Relaxed structures from a DFT study of the etch step (*Si)2(*SiF)SiF + F2(g) → (*Si)2SiF2 + *SiF2 (F2 breaking the Si-Si dimer bond; doped with P; P in place of a subsurface Si, two bonds from the site) on Si(100)-(2×1), with one F on each dimer atom

They can include metastable forms, forms that only their symmetry keeps from distorting, and reference structures, such as a clean host or a free molecule. Many lattices were held, and may come from another functional. Learned potentials proposed many of the starting structures, and made any amorphous part.

A slab (10 F, 16 H, 1 P and 55 Si atoms, net moment 1 μB), relaxed in r2SCAN+rVV10 with the first 32 atoms held:
82
Lattice="10.8715 0 0 0 10.8715 0 0 0 25" pbc="T T F"
H 0.806 0.806 6.004
H 6.24 0.804 6
H 1.912 1.912 6.004
H 7.35 1.914 6
H 3.523 3.523 6.004
H 8.957 3.522 6
H 4.63 4.63 6.004
H 10.068 4.632 6
H 0.804 6.24 6
H 6.241 6.241 6.004
H 1.914 7.35 6
H 7.348 7.348 6.004
H 3.522 8.957 6
H 8.959 8.959 6.004
H 4.632 10.068 6
H 10.066 10.066 6.004
Si 0 0 6.927
Si 5.436 0 6.927
Si 2.718 2.718 6.927
Si 8.154 2.718 6.927
Si 0 5.436 6.927
Si 5.436 5.436 6.927
Si 2.718 8.154 6.927
Si 8.154 8.154 6.927
Si 4.077 1.359 8.286
Si 9.513 1.359 8.286
Si 1.359 4.077 8.286
Si 6.795 4.077 8.286
Si 4.077 6.795 8.286
Si 9.513 6.795 8.286
Si 1.359 9.513 8.286
Si 6.795 9.513 8.286
Si 2.729 -0.001 9.633
Si 8.14 0.012 9.638
Si -0.001 2.729 9.633
Si 5.468 2.695 9.64
Si 8.163 5.408 9.639
Si 2.694 5.469 9.64
Si 0.012 8.14 9.639
Si 5.409 8.163 9.639
Si 1.381 1.381 10.95
Si 4.064 4.064 10.901
Si 6.784 6.784 10.943
Si 9.509 9.51 10.928
Si 9.527 4.077 11.01
Si 4.077 9.527 11.011
Si 6.8 1.352 11.053
Si 1.351 6.801 11.054
Si 0.007 0.008 12.245
P 5.404 5.404 12.205
Si 2.748 2.748 12.29
Si 8.144 8.143 12.262
Si 8.188 2.727 12.386
Si 10.85 5.428 12.416
Si 2.727 8.187 12.387
Si 5.429 10.85 12.416
Si 6.768 4.175 13.6
Si 4.176 6.767 13.602
Si 9.565 1.307 13.703
Si 4.007 1.365 13.697
Si 1.364 4.007 13.698
Si 9.477 6.857 13.705
Si 6.857 9.477 13.705
Si 1.307 9.565 13.703
Si 7.656 5.96 14.849
Si 2.198 0.487 14.917
Si 0.487 2.197 14.917
Si 5.557 2.628 14.894
Si 2.624 5.56 14.894
Si 5.961 7.655 14.851
Si 10.368 8.672 14.895
Si 8.671 10.369 14.897
F 6.714 1.607 15.336
F 1.602 6.721 15.323
F 5.019 3.225 16.257
F 3.211 5.03 16.264
F 7.982 5.43 16.327
F 5.434 7.981 16.33
F 2.607 0.105 16.418
F 0.105 2.608 16.418
F 10.668 8.36 16.437
F 8.358 10.668 16.438
